Q: What does PET-OMat-S (machine-learned potential) give for YV2Ge2 (I4/mmm)?
A: The Voigt–Reuss–Hill shear modulus is 51.50 GPa, the modulus of elasticity (Hill average) is 134.9 GPa, the elastic stiffness constant C<sub>11</sub> is 141.2 GPa, the elastic stiffness constant C<sub>12</sub> is 113.2 GPa, the elastic stiffness constant C<sub>13</sub> is 84.39 GPa and the elastic stiffness constant C<sub>33</sub> is 229.4 GPa.

Task: estimate the DFT (PBEsol) result for rhombohedral MnHfF<sub>6</sub> (R-3, No. 148).
Answer: Voigt–Reuss–Hill shear modulus 19.48 GPa, modulus of elasticity (Hill average) 41.45 GPa, elastic stiffness constant C<sub>11</sub> 39.38 GPa, elastic stiffness constant C<sub>12</sub> -10.31 GPa, elastic stiffness constant C<sub>13</sub> 12.73 GPa and elastic stiffness constant C<sub>33</sub> 46.29 GPa

Q: What does SevenNet-0 (machine-learned potential) give for tetragonal YInV<sub>2</sub>O<sub>8</sub> (I-4, No. 82)?
A: The Voigt–Reuss–Hill shear modulus is 36.90 GPa, the modulus of elasticity (Hill average) is 101.6 GPa, the elastic stiffness constant C<sub>11</sub> is 217.6 GPa, the elastic stiffness constant C<sub>12</sub> is 121.0 GPa, the elastic stiffness constant C<sub>13</sub> is 102.3 GPa and the elastic stiffness constant C<sub>33</sub> is 167.9 GPa.

Task: estimate the DFT (PBEsol) result for Pb3SnS2Se2 (R-3m).
Answer: Voigt–Reuss–Hill shear modulus 30.79 GPa, modulus of elasticity (Hill average) 78.18 GPa, elastic stiffness constant C<sub>11</sub> 95.65 GPa, elastic stiffness constant C<sub>12</sub> 29.28 GPa, elastic stiffness constant C<sub>13</sub> 44.77 GPa and elastic stiffness constant C<sub>33</sub> 80.14 GPa

Experimentally, TeO2 (P41212) has a transverse speed of sound of 0.617 km/s (slow shear wave). Experimentally, TeO2 (amorphous) has a Young's modulus of 50.7 GPa (298 K, ultrasonic). Experimentally, TeO2 (tetragonal, P41212) has a shear modulus of 20.42 GPa (293 K, Hill average from single-crystal constants, ultrasonic pulse), a Poisson's ratio of 0.31 (298 K, Hill average from single-crystal constants, ultrasonic pulse) and a longitudinal speed of sound of 3.472 km/s (293 K, Hill average from single-crystal constants, ultrasonic pulse).
Task: estimate the r2SCAN meta-GGA result for orthorhombic tellurium dioxide (P2<sub>1</sub>2<sub>1</sub>2<sub>1</sub>, No. 19).
Answer: Voigt–Reuss–Hill shear modulus 29.70 GPa, modulus of elasticity (Hill average) 65.92 GPa, VRH Poisson's ratio 0.110, longitudinal wave velocity of the polycrystalline aggregate 3.467 km/s and aggregate shear-wave velocity V<sub>S</sub> 2.296 km/s

Task: estimate the DFT (PBEsol) result for orthorhombic yttrium niobate (Cmc2<sub>1</sub>, No. 36).
Answer: Voigt–Reuss–Hill shear modulus 66.27 GPa, modulus of elasticity (Hill average) 164.3 GPa, VRH Poisson's ratio 0.240, longitudinal wave velocity of the polycrystalline aggregate 6.077 km/s and aggregate shear-wave velocity V<sub>S</sub> 3.556 km/s

Task: estimate the DFT (PBEsol) result for rhombohedral Li<sub>2</sub>MgZnH<sub>6</sub> (R3, No. 146).
Answer: Voigt–Reuss–Hill shear modulus 30.08 GPa, modulus of elasticity (Hill average) 73.96 GPa, highest Gamma-point phonon wavenumber of the calculated cell 1435 cm-1, VRH Poisson's ratio 0.230, longitudinal wave velocity of the polycrystalline aggregate 6.405 km/s and aggregate shear-wave velocity V<sub>S</sub> 3.795 km/s

Task: estimate the PET-OMat-S (machine-learned potential) result for hexagonal BaPd<sub>2</sub> (P6/mmm, No. 191).
Answer: Voigt–Reuss–Hill shear modulus 23.14 GPa, modulus of elasticity (Hill average) 60.66 GPa, elastic stiffness constant C<sub>11</sub> 111.2 GPa, elastic stiffness constant C<sub>12</sub> 62.93 GPa, elastic stiffness constant C<sub>13</sub> 24.73 GPa and elastic stiffness constant C<sub>33</sub> 66.36 GPa

Q: What does PET-OMat-S (machine-learned potential) give for tetragonal Mg<sub>2</sub>LaCu<sub>2</sub> (I4/mmm, No. 139)?
A: The Voigt–Reuss–Hill shear modulus is 16.18 GPa, the modulus of elasticity (Hill average) is 44.10 GPa, the elastic stiffness constant C<sub>11</sub> is 63.39 GPa, the elastic stiffness constant C<sub>12</sub> is 51.37 GPa, the elastic stiffness constant C<sub>13</sub> is 43.08 GPa and the elastic stiffness constant C<sub>33</sub> is 82.60 GPa.

Q: What does PET-OMat-S (machine-learned potential) give for tetragonal TaPd<sub>2</sub>Ni (P4/mmm, No. 123)?
A: The Voigt–Reuss–Hill shear modulus is 44.76 GPa, the modulus of elasticity (Hill average) is 125.0 GPa, the elastic stiffness constant C<sub>11</sub> is 241.9 GPa, the elastic stiffness constant C<sub>12</sub> is 185.4 GPa, the elastic stiffness constant C<sub>13</sub> is 174.9 GPa and the elastic stiffness constant C<sub>33</sub> is 249.6 GPa.

Task: estimate the SevenNet-0+D3(BJ) (machine-learned potential) result for triclinic HfTi<sub>3</sub>Se<sub>8</sub> (P1, No. 1) (remark: doubtful: it relaxed to a cell whose proportions differ from the given one's by over 8%).
Answer: Voigt–Reuss–Hill shear modulus 22.28 GPa, modulus of elasticity (Hill average) 59.53 GPa, highest Gamma-point phonon wavenumber of the calculated cell 243.8 cm-1, ΔE<sub>mix</sub> vs. P21/c HfSe<sub>2</sub> and P21/c TiSe<sub>2</sub> 7.606 meV atom⁻¹, VRH Poisson's ratio 0.336 and longitudinal wave velocity of the polycrystalline aggregate 3.722 km/s

Task: estimate the PET-MAD-S 1.6 (machine-learned potential) result for rhombohedral Al<sub>2</sub>B<sub>2</sub>P<sub>3</sub>Sb (R3m, No. 160).
Answer: Voigt–Reuss–Hill shear modulus 63.56 GPa, modulus of elasticity (Hill average) 156.7 GPa, elastic stiffness constant C<sub>11</sub> 188.2 GPa, elastic stiffness constant C<sub>12</sub> 52.45 GPa, elastic stiffness constant C<sub>13</sub> 41.13 GPa and elastic stiffness constant C<sub>33</sub> 234.7 GPa

Q: What does MACE-MPA-0 (machine-learned potential) give for Sn4GeS5 (R-3m)?
A: The Voigt–Reuss–Hill shear modulus is 22.69 GPa, the modulus of elasticity (Hill average) is 60.52 GPa, the elastic stiffness constant C<sub>11</sub> is 87.99 GPa, the elastic stiffness constant C<sub>12</sub> is 39.22 GPa, the elastic stiffness constant C<sub>13</sub> is 52.65 GPa and the elastic stiffness constant C<sub>33</sub> is 81.80 GPa.

Task: estimate the PET-MAD-S 1.6 (machine-learned potential) result for tetragonal Rb<sub>5</sub>BrI<sub>4</sub> (I4/mmm, No. 139).
Answer: Voigt–Reuss–Hill shear modulus 6.54 GPa, modulus of elasticity (Hill average) 16.27 GPa, elastic stiffness constant C<sub>11</sub> 18.88 GPa, elastic stiffness constant C<sub>12</sub> 10.80 GPa, elastic stiffness constant C<sub>13</sub> 1.87 GPa and elastic stiffness constant C<sub>33</sub> 28.13 GPa

Q: What does DFT (PBEsol) give for monoclinic InAlGaP<sub>2</sub>Sb (Cm, No. 8)?
A: The Voigt–Reuss–Hill shear modulus is 32.54 GPa, the modulus of elasticity (Hill average) is 83.30 GPa, the highest Gamma-point phonon wavenumber of the calculated cell is 411.8 cm-1, the ΔE<sub>mix</sub> vs. Cm InGa<sub>2</sub>P<sub>2</sub>Sb and Cm InAl<sub>2</sub>P<sub>2</sub>Sb is 10.80 meV atom⁻¹, the VRH Poisson's ratio is 0.280 and the empirically predicted hardness H<sub>V</sub> is 4.914 GPa.

Task: estimate the PET-OMAD-S (machine-learned potential) result for orthorhombic InAlP<sub>2</sub> (Pmm2, No. 25).
Answer: Voigt–Reuss–Hill shear modulus 34.89 GPa, modulus of elasticity (Hill average) 90.37 GPa, VRH Poisson's ratio 0.295, empirically predicted hardness H<sub>V</sub> 5.268 GPa, longitudinal wave velocity of the polycrystalline aggregate 5.686 km/s and aggregate shear-wave velocity V<sub>S</sub> 3.065 km/s